half-Heusler YPdBi, absolute temperature 300 K by r2SCAN => phonon frequency below which 50% of the heat is carried 49 1/cm, phonon frequency below which 90% of the heat is carried 87 1/cm
Mg3IrO6 (R-3), at 300 K by r2SCAN => phonon frequency below which 50% of the heat is carried 68 1/cm, phonon frequency below which 90% of the heat is carried 184 1/cm
monoclinic NiP2, absolute temperature 300 K by r2SCAN => phonon frequency below which 50% of the heat is carried 91 1/cm, phonon frequency below which 90% of the heat is carried 195 1/cm
VSbO4 (I41md), at 600 K by r2SCAN => phonon frequency below which 50% of the heat is carried 89 1/cm, phonon frequency below which 90% of the heat is carried 231 1/cm
AgNiPd2O6 (No. 12), absolute temperature 600 K by r2SCAN+U => phonon frequency below which 50% of the heat is carried 130 1/cm, phonon frequency below which 90% of the heat is carried 282 1/cm
Hf2ZrNi4Sb4 (I-42m), at 600 K by r2SCAN => phonon frequency below which 50% of the heat is carried 52 1/cm, phonon frequency below which 90% of the heat is carried 130 1/cm
Zn2SiF8 (No. 12), absolute temperature 300 K by r2SCAN => phonon frequency below which 50% of the heat is carried 59 1/cm, phonon frequency below which 90% of the heat is carried 180 1/cm
As2Te5 (No. 12), absolute temperature 300 K by r2SCAN+rVV10 => phonon frequency below which 50% of the heat is carried 37 1/cm, phonon frequency below which 90% of the heat is carried 124 1/cm
CaTaSbO6 (No. 163), absolute temperature 600 K by r2SCAN => phonon frequency below which 50% of the heat is carried 58 1/cm, phonon frequency below which 90% of the heat is carried 190 1/cm
CoSc2TiO6 (No. 146), absolute temperature 600 K by r2SCAN+U => phonon frequency below which 50% of the heat is carried 79 1/cm, phonon frequency below which 90% of the heat is carried 205 1/cm
B1 ScSe, absolute temperature 600 K by r2SCAN => phonon frequency below which 50% of the heat is carried 83 1/cm, phonon frequency below which 90% of the heat is carried 194 1/cm
HfSeS (No. 11), absolute temperature 300 K by r2SCAN+rVV10 => phonon frequency below which 50% of the heat is carried 41 1/cm, phonon frequency below which 90% of the heat is carried 104 1/cm
Ba5Ir2O9 (No. 150), absolute temperature 300 K by r2SCAN => phonon frequency below which 50% of the heat is carried 37 1/cm, phonon frequency below which 90% of the heat is carried 159 1/cm
Ca2PtRhO6 (No. 12), absolute temperature 300 K by r2SCAN => phonon frequency below which 50% of the heat is carried 101 1/cm, phonon frequency below which 90% of the heat is carried 248 1/cm
titanite-type CaGe2O5 (No. 15), absolute temperature 600 K by r2SCAN => phonon frequency below which 50% of the heat is carried 80 1/cm, phonon frequency below which 90% of the heat is carried 288 1/cm
BaPr2ZnS5 (No. 140), absolute temperature 300 K by r2SCAN => phonon frequency below which 50% of the heat is carried 40 1/cm, phonon frequency below which 90% of the heat is carried 133 1/cm
Sr3SbBO3 (No. 194), absolute temperature 600 K by r2SCAN => phonon frequency below which 50% of the heat is carried 55 1/cm, phonon frequency below which 90% of the heat is carried 143 1/cm
SrMg2WN4 (Pmn21), at 300 K by r2SCAN => phonon frequency below which 50% of the heat is carried 51 1/cm, phonon frequency below which 90% of the heat is carried 143 1/cm
BaBAsS4 (Pnma), at 300 K by r2SCAN+rVV10 => phonon frequency below which 50% of the heat is carried 37 1/cm, phonon frequency below which 90% of the heat is carried 100 1/cm
AuCrSe4 (No. 10), absolute temperature 300 K by r2SCAN => phonon frequency below which 50% of the heat is carried 52 1/cm, phonon frequency below which 90% of the heat is carried 97 1/cm
LaZnPO (No. 129), absolute temperature 300 K by r2SCAN => phonon frequency below which 50% of the heat is carried 68 1/cm, phonon frequency below which 90% of the heat is carried 327 1/cm
CsYCdSe3 (No. 63), absolute temperature 300 K by r2SCAN+rVV10 => phonon frequency below which 50% of the heat is carried 42 1/cm, phonon frequency below which 90% of the heat is carried 135 1/cm
K2SrNb6Cl18 (No. 148), absolute temperature 300 K by r2SCAN => phonon frequency below which 50% of the heat is carried 27 1/cm, phonon frequency below which 90% of the heat is carried 44 1/cm
CaGa2O4 (P21/c), at 600 K by r2SCAN => phonon frequency below which 50% of the heat is carried 43 1/cm, phonon frequency below which 90% of the heat is carried 223 1/cm
BaSr2Y6O12 (P-6), at 300 K by r2SCAN => phonon frequency below which 50% of the heat is carried 68 1/cm, phonon frequency below which 90% of the heat is carried 207 1/cm
LaPS (Pnma), at 300 K by r2SCAN => phonon frequency below which 50% of the heat is carried 58 1/cm, phonon frequency below which 90% of the heat is carried 139 1/cm
SrAl2Te2Se2 (No. 66), absolute temperature 300 K by r2SCAN+rVV10 => phonon frequency below which 50% of the heat is carried 39 1/cm, phonon frequency below which 90% of the heat is carried 315 1/cm
YbOBr (No. 129), absolute temperature 600 K by r2SCAN+rVV10 => phonon frequency below which 50% of the heat is carried 79 1/cm, phonon frequency below which 90% of the heat is carried 457 1/cm
Ag2MnSnS4 (No. 31), absolute temperature 300 K by r2SCAN => phonon frequency below which 50% of the heat is carried 26 1/cm, phonon frequency below which 90% of the heat is carried 98 1/cm
BaFe2(P2O7)F2 (No. 59), absolute temperature 300 K by r2SCAN+U => phonon frequency below which 50% of the heat is carried 50 1/cm, phonon frequency below which 90% of the heat is carried 234 1/cm
Ca3TaN3 (No. 63), absolute temperature 600 K by r2SCAN => phonon frequency below which 50% of the heat is carried 59 1/cm, phonon frequency below which 90% of the heat is carried 223 1/cm
Ba3Ge6O12N2 (P-3), at 300 K by r2SCAN => phonon frequency below which 50% of the heat is carried 41 1/cm, phonon frequency below which 90% of the heat is carried 231 1/cm